When an O atom (bonded to 3 In and 1 Ga; 2.55 Å from the defect) at interstitial H (charge +1; as a hydroxyl; nearest metals In at 2.4 Å, Zn at 2.5 Å, Zn at 2.6 Å, In at 2.6 Å and Ga at 2.7 Å) in amorphous InGaZnO4 is calculated with HSE06 on r2SCAN geometries (remark: such values missed their lab check; a learned potential made the glass), the oxygen-17 quadrupolar coupling C_Q is 3.87 MHz.